Computed values

| Compound | Symmetry | System | Functional | Remark | Result |
|---|---|---|---|---|---|
| RuAl | Pm-3m | Cr substituting for Ru at the unstable stacking fault for [001] slip on the (110) plane | r2SCAN | this method probably overstates the magnetism | Bader charge of Cr at the site nearest the fault plane 0.31 e; d_NN(Cr), site closest to fault plane 2.516 angstrom; Bader charge of Cr far from the fault 0.26 e; distance between Cr and its closest neighboring atom, far from the fault 2.658 angstrom |
| interstitial H near the Si(110)/SiO2 interface | - | 5.2 Å deep in the amorphous SiO2 measured from interface #2, number of bonds: 1 to O for charge +1 e, 1 to Si for charge -1 e | TASK | one site in one model; a lower state of another sort isn't counted; its depth differs with its charge; the same calculation in HSE06 missed its lab check | U_eff = E(q+1) + E(q−1) − 2E(q) at q = 0 -1.16 eV |
| Ti-doped t-Hf0.5Zr0.5O2 (P42/nmc, 6.25% Ti on cation sites) | - | lattice-matched to the polar phase's (111) plane under -3% biaxial strain, own minimum-energy orientation, cation disorder from a single Hf15Zr15Ti2O64 SQS | r2SCAN | not checked against measurements; the tetragonal cell is distorted, and is tetragonal only on average | ε_∞ (mean) 4.84 |
| Ru(0001) precovered with one monolayer of H in threefold fcc hollows | - | reaction MoO2Cl2 → MoO2Cl* + Cl*, lateral cell area: 1.01 nm² | rev-vdW-DF2//r2SCAN+rVV10 | r2SCAN+rVV10 missed its lab check on barriers; a lower path may exist | barrier height measured from the adsorbed state 1.01 eV; ΔE‡ relative to the separated reactants 0.64 eV |
| reaction [Ru(H2O)6]³⁺ + C7H5N2⁻ ⇌ [Ru(C7H6N2)(OH)(H2O)4]²⁺ + H2O in aqueous solution | - | ligand, in any protonation state: benzimidazole | r2SCAN-D4/SMD//B3LYP-D4 with no outer waters | the same calculation in ωB97M-V/SMD missed its lab check; the method's mean absolute error on like measurements is 8.8 log units | decadic logarithm of the complexation constant at 25 °C 34.0 |
| CaF2 | Fm-3m | N replacing F (N(F)) | r2SCAN with HSE06 band edges | an unsure finite-size correction; the carriers may be the host's own; a charge may not be stable; the host's gap may be too narrow | triple donor level (3+/2+) above E_v 1.56 eV; triple donor level (3+/2+) below E_c 7.89 eV |
| Hf0.5Zr0.5O2 (polar orthorhombic, No. 29) doped with Gd and Nb on 12.5% and 12.5% of the cation sites respectively | - | zero pressure, single Hf12Zr12Gd4Nb4O64 SQS realization, uniform (no nucleation or domain walls) switching via Pbcm with through-plane O displacement past the cations | PBEsol | the same calculation in r2SCAN+rVV10 missed its lab check; real films switch at far lower fields | forward intrinsic coercive field (maximum-slope estimate from the switching path) 14.6 MV/cm; intrinsic coercive field from max. dE/dP along the path, backward switching 15.4 MV/cm |
| silanol-terminated SiO2 (α-cristobalite, (101) face) with 4.9 single ≡Si–OH sites per nm² | - | surface O atom (bonded to Si, and to Hf of the adsorbate; 0.3 Å below the adsorbate-free surface's top heavy atom) beside the adsorbed product of the step O-HfBr3* + NH3 → O-HfBr2(NH2)* + HBr (earlier: HfBr4 binds at O-H and loses Br as HBr), adsorbed at an areal density of 0.61/nm² | HSE06 ΔSCF on r2SCAN+rVV10 geometries | its lab check passed, but had no case like this; the product may have lower forms | E_B(O 1s) (adsorbate-free surface E_vac = 0, calibrated to one experimental line) 537.13 eV; XPS chemical shift of O 1s from the substrate component -0.82 eV |
| Si4O5N2 with an amorphous structure | - | one CH4 molecule, most stable site in a single supercell, center 3.21 Å from the nearest unperturbed host atom, shortest guest–host distance d(H–O) = 2.49 Å | rev-vdW-DF2 on r2SCAN+rVV10 geometries | not checked against measurements; a learned potential made the glass | binding energy of the dissolved species in the host (free gas as zero, negative if bound) -0.27 eV |
| amorphous InGaZnO_x (In/Ga/Zn molar ratio 1/2/1) | - | O atom (bonded to 1 In and 2 Ga at 1.86 to 2.16 Å) (the lower in coupling of 2 such), non-defective cell, melt-quench realization 4 | LAK on r2SCAN geometries | such values missed their lab check; a learned potential made the glass | C_Q(¹⁷O) 5.42 MHz |
| amorphous In-Zn oxide (In:Zn = 1:3) | - | Zn atom (bonded to 4 O; 2.69 Å from the defect) (the lower in coupling of 2 such) at an O vacancy holding one H (charge +1; as H on metal; the missing O was bonded to 2 In and 1 Zn; nearest metals Zn at 1.8 Å, In at 2.1 Å, Zn at 2.7 Å, In at 2.7 Å and Zn at 2.9 Å) | HSE06 on r2SCAN geometries | such values missed their lab check; a learned potential made the glass; includes a lasting rearrangement of the glass | electric quadrupole interaction constant C_Q(⁶⁷Zn) -24.8 MHz |
| amorphous In-Ga-Zn oxide (In:Ga:Zn = 5:1:3) | - | In atom (with a share of the trapped electrons; neighbours O at 2.11, 2.20, 2.20, 2.22 and 2.49 Å; nearest metal In at 2.84 Å; 2.12 Å from the defect) at an O vacancy (charge 0; the missing O was bonded to 3 In and 1 Ga; nearest metals In at 2.0 Å, In at 2.1 Å, In at 2.3 Å, Ga at 2.6 Å and In at 3.5 Å) | r2SCAN | not checked against measurements; a learned potential made the glass; it may ionize in a larger cell; with the core hole its sign may differ | initial-state contribution to the In 1s binding energy shift from the average over In atoms in the defect-free film 0.20 eV; initial-state indium 1s core-electron binding energy minus that of the same atom without the defect 0.04 eV |
| a-InGaZnO4 (cooling rate 270 K/ps) | - | O atom (bonded to 2 In, 1 Ga and 1 Zn at 1.85 to 2.36 Å), non-defective cell, melt-quench realization 7 | r2SCAN with semicore states | such values missed their lab check; a learned potential made the glass; the sign means little, as η is near 1 | C_Q(¹⁷O) 2.52 MHz |
| aqueous cleavage of the Si-Si bond of SiH3-SiH3 (a cluster model of silicon) by two HF | - | 3 additional explicit water molecules, 1 M preassociated etchant, direct pathway without adduct formation | B3LYP-D4/C-PCM | this method missed its lab check | ΔG at 25 °C from the lower to the upper of the two points defining the ωB97M-V barrier 136.3 kJ/mol |
| γ-InSe | - | N replacing Se (N(Se)), 3a site, CN = 3 (In), d_avg = 2.65 Å | HSE06 | not checked against measurements | acceptor level (0/-) above E_v 0.30 eV; acceptor level (0/-) below E_c 0.86 eV |
| interstitial H in amorphous In-Ga-Sn-Zn oxide (In:Ga:Sn:Zn = 2:1:1:2) | - | defect charge -1, hydroxyl bridging Zn and In via its O, with bonds of 1.94 and 2.04 Å respectively, H to next O 1.47 Å | r2SCAN | a learned potential made the glass; this method's wavenumbers just missed their lab check | harmonic wavenumber of the O–H stretching mode 2540 cm⁻¹; d_O-H 1.024 angstrom; Bader charge of the hydrogen atom 0.61 e |
| Hf(CH3)2 adsorbate on the Si termination of HfSi(210) (axis convention b < c < a) | - | - | rev-vdW-DF2 | - | net Bader charge of the adsorbate 0.08 e; work function change upon adsorption at one adsorbate per 1.07 nm² -0.68 eV; top harmonic vibrational frequency of the adsorbed species 2917 cm⁻¹ |
| gas-phase dissociative electron attachment e⁻ + PGMEA → CH3OCH2C(CH3)OC(O)CH3⁻ (as loosely held pieces) + H | - | parent molecule: 1-methoxy-2-propyl acetate | PBE0-D3(BJ)//ωB97X-D3(BJ) | not checked against measurements | reaction threshold energy from thermochemistry at 0 K 2.84 eV |
| H2S on the fully C–H terminated 4H-SiC(000-1) surface | - | undissociated, 1.02 molecules/nm² | rev-vdW-DF2//r2SCAN+rVV10 | not checked against measurements | electronic adsorption energy ΔE_ads, exothermic negative -0.15 eV |
| N solute at the Ir Σ5(210)[001] STGB (fcc) | - | interstitial solute, areal density 3.03 nm⁻² | PBEsol+SOC + Landauer transport | the same calculation in r2SCAN missed its lab check on pure metals' clean boundaries; the solute changed the boundary's structure; may not be converged | impurity-induced excess boundary resistance (resistance × area) 0.171 fΩ m²; AR 0.669 fΩ m²; ⟨R⟩, average electron reflection probability 56.7 %; Landauer conductance per unit area 0.8470 ×10¹⁵ S/m² |
| reaction Hdmap* → dmap* + H* on Ni-terminated δ-Ni2Si(100) (axes b < a < c) | - | Hdmap: 1-dimethylamino-2-propanol, dmap: 1-dimethylamino-2-propoxide | rev-vdW-DF2 | this method missed its lab check | activation energy from the adsorbed reactant 0.88 eV; apparent activation barrier, referenced to the gas-phase reactant -0.91 eV |
| β-Ga2O3 | - | Mn replacing Ga (Mn(Ga)), charge 0, spin 2, on the Ga site with 6 O at a mean 2.00 Å, about C1 symmetry, nucleus: O with 2 Ga at 1.81 to 1.90 Å and 1 Mn at 2.07 Å, 2.07 Å from the atom with the most spin | DD-PBE0 on HSE06 geometries | the sign means little, as η is near 1 | oxygen-17 quadrupole coupling constant (QCC) -4.43 MHz |
| the aqueous conversion of [Zn(NO3)2(H2O)4] (octahedral, singlet, ligand bound by 2 O) to [Zn(NO3)2(H2O)3] (octahedral, singlet, ligand bound by 3 O) | - | balanced by liquid water; ligand, in any protonation state: nitrate | LC-ωPBE-D3(BJ)/SMD//B3LYP-D4 with no outer waters | not checked against measurements | standard Gibbs energy difference (products − reactants) at 25 °C -3.4 kJ/mol |
| aniline adsorbed on amorphous Si3N4 with 4.3 NH2 and 4.3 NH per nm² | - | undissociated, 0.86 molecules/nm² | r2SCAN+rVV10 | one small patch, and a learned potential made the glass; the surface is metastable, as it has a lower form | net Bader charge of the adsorbate -0.02 e; adsorption-induced vacuum level shift 0.49 eV |